DFT results

1. Cs2AgBiI6 (P-3m1): HSE06 under pressure (with r2SCAN+rVV10's cells and pressures) derivative of the HSE06 energy gap with respect to ln V 3.19 eV, HSE06 volume deformation potential of the minimum direct band gap 2.98 eV
2. K3LuV2O8 (P-3m1): DFT (PBE) D_calc 3.71 g/cm³, energy above the convex hull of competing phases -31 meV per atom, crystal binding energy relative to isolated atoms 5.62 eV/atom
3. ZnAl2SnN4 (I-42m): DFT (r2SCAN) total magnetic moment per atom 0.00 μB/atom
4. Na5InO4 (Pmmn): DFT (r2SCAN) bulk modulus B 56 GPa
5. RbKAgAs (Ama2): r2SCAN+rVV10 ΔH_f -0.47 eV/atom
6. LaEuO2I2 (Pmma): DFT (PBEsol) computed valence-to-conduction band gap ignoring the 4f bands, within the Hubbard-I approximation 3.5 eV
7. cubic BaFeO3: r2SCAN+U rigidity modulus 94.9 GPa, modulus of elasticity 235 GPa
8. LiCr2VO7 (P1): r2SCAN+U total magnetic moment per atom 0.36 μB/atom